| Crystal | Space group | Case | Functional | Remark | Result |
|---|---|---|---|---|---|
| Ga2AlP2Sb | Imm2 | - | DFT-LDA | doubtful | reciprocal of the direction-averaged inverse hole effective mass 0.167 m_0 |
| Cs3RbNi2Bi4 | Amm2 | - | r2SCAN meta-GGA | doubtful | reciprocal of the direction-averaged inverse hole effective mass 3.152 m_0 |
| Mg₂CdZnO₄ | I4̄2m | - | DFT-LDA | - | reciprocal of the direction-averaged inverse hole effective mass 0.634 m_0 |
| Cs₄BeP₂ | R3̄m | - | DFT-LDA | - | reciprocal of the direction-averaged inverse hole effective mass 0.940 m_0; modulus of rigidity (Hill average) 7.86 GPa; Hill-averaged Young's modulus 20.61 GPa; c11 31.09 GPa; c12 15.75 GPa; c13 7.66 GPa |
| Sb₂S₃ | P2₁/m | two-dimensional crystal, 2-layer stack | r²SCAN+rVV10 | - | reciprocal of the direction-averaged inverse hole effective mass 0.263 m_0 |
| Cd₃HgMg₂O₆ | P1 | - | DFT (PBEsol) | - | reciprocal of the direction-averaged inverse hole effective mass 0.464 m_0; E_mix (ref. Hg₂MgO₃ and Cd₂MgO₃, both Cmc21) -1.024 meV per atom |
| Zr3TiSi4O16 | C2 | - | TASK | - | reciprocal of the direction-averaged inverse hole effective mass 1.651 m_0 |
| SnS₂ | R3̄m | two-dimensional crystal, 3-layer stack | r²SCAN+D3(BJ) | - | reciprocal of the direction-averaged inverse hole effective mass 2.063 m_0 |
| CuZrF₆ | C2/m | - | r²SCAN+rVV10 | doubtful | reciprocal of the direction-averaged inverse hole effective mass 2.360 m_0 |
| Ba₂Sr₃SnS₆ | C2 | - | DFT (PBEsol) | doubtful | reciprocal of the direction-averaged inverse hole effective mass 2.105 m_0 |
| CaV₂O₆ | C2/c | - | WC | doubtful | reciprocal of the direction-averaged inverse hole effective mass 3.229 m_0 |
| CuP₂BiSe₆ | R3̄ | two-dimensional crystal, 2-layer stack | r²SCAN+D3(BJ) | - | reciprocal of the direction-averaged inverse hole effective mass 0.978 m_0 |
| K4LiCuAsSb | Cm | - | PBEsol+D3 | doubtful | reciprocal of the direction-averaged inverse hole effective mass 2.808 m_0 |
| CuBSSe | Cc | - | r2SCAN meta-GGA | - | reciprocal of the direction-averaged inverse hole effective mass 0.400 m_0 |
| Li₂Ba₂ZrS₅ | C2/m | - | r²SCAN+rVV10 | - | reciprocal of the direction-averaged inverse hole effective mass 0.648 m_0 |
| PdGeS2Se | C2/m | - | GLLB-SC | - | reciprocal of the direction-averaged inverse hole effective mass 1.010 m_0 |
| Ag₂CdSiS₃Te | Cm | - | r²SCAN+SOC | - | reciprocal of the direction-averaged inverse hole effective mass 0.849 m_0 |
| Cs₂MnBr₆ | Fm3̄m | - | HSE06 hybrid DFT | doubtful | reciprocal of the direction-averaged inverse hole effective mass 1.568 m_0 |
| CaSiN₂ | I4̄2d | - | DFT-LDA | - | reciprocal of the direction-averaged inverse hole effective mass 1.293 m_0 |
| ScSbSe₂S | Pm | - | rVV10 | - | reciprocal of the direction-averaged inverse hole effective mass 0.567 m_0; modulus of rigidity (Hill average) 16.02 GPa; Hill-averaged Young's modulus 41.71 GPa; highest Γ-point phonon frequency of the simulation cell 273.0 cm⁻¹; E_mix (ref. ScSbSe₃ and ScSbS₃, both P21/m) 5.985 meV per atom; isotropic Poisson ratio (VRH) 0.302 |
| MgBe₃Te₄ | P4̄3m | - | DFT (PBEsol) | - | reciprocal of the direction-averaged inverse hole effective mass 0.334 m_0; highest Γ-point phonon frequency of the simulation cell 486.1 cm⁻¹; E_mix (ref. BeTe and MgTe, both F4̄3m) 66.81 meV per atom |
| CaS2O6 | R3 | - | DFT-LDA | doubtful | reciprocal of the direction-averaged inverse hole effective mass 1.652 m_0 |
| Zr₄O₄TeS₃ | Cm | - | r²SCAN+D3(BJ) | doubtful: the gap is so narrow that the bands may be inverted | reciprocal of the direction-averaged inverse hole effective mass 0.414 m_0 |
| RbSc₅Te₄Se₄ | Cm | - | r2SCAN meta-GGA | - | reciprocal of the direction-averaged inverse hole effective mass 0.303 m_0; E_mix (ref. RbSc₅Te₈ and RbSc₅Se₈, both C2/m) 12.98 meV per atom |